Simulation summary

* triclinic RbBe3H7 (P1): r²SCAN+rVV10 ρ 1.73 g/cm³, cohesive energy (E_coh) 2.79 eV/atom
* Rh2Pt (Fddd): DFT-PBEsol ρ 15.84 g/cm³, total density of states (TDOS) at EF 1.56 per eV per atom